NbW3Se6Te2 (space group Pm), point defect Li_{i}^×, relative to the pure elements, supercell of 24 atoms | rVV10 (remark: doubtful: the cells may differ in a second way, such as a distortion that only some of them made, so their differences needn't come from the stated change) | ΔEf -1.05 eV
La3W2N6 (space group I4/mmm), (101) slab, 7.8 Å thick film | HSE06 | electronic density of states near the Fermi level (within about 0.2 eV) 0.195 states/eV per atom
BiGaO3 (space group Pcca), point defect Hf_{Bi}, 1/8 substitution | SevenNet-0 (machine-learned potential) | substitution energy -5.02 eV
ZrTaC2 (space group P4/nmm), (100) slab, 4.8 Å thick film | r2SCAN+SOC | electronic density of states near the Fermi level (within about 0.2 eV) 0.387 states/eV per atom
Sr2PtZn (space group P21/m), (010) slab, 8.8 Å thick film | r2SCAN+SOC | computed band gap Eg 0.00 eV
BaMgIn3 (space group I4mm), point defect C_{i}^×, relative to the pure elements, supercell of 25 atoms | AM05 (remark: doubtful: it includes the strain energy of another functional's geometry) | ΔEf 2.93 eV
Ba4SrCa3 (space group P4/mmm), Zr substituting for Sr, 1 in 4 | optB88-vdW | substitution energy 1.99 eV
Zr2InGa2 (space group P4/mbm), Ge substituting for Ga, 1 in 12 | LDA | electronic density of states near the Fermi level (within about 0.4 eV) 0.526 states/eV per atom